ordered FeTe0.5Se1.5 (space group Pm) / DFT (r2SCAN) / V/N: 17.7 Å^3/atom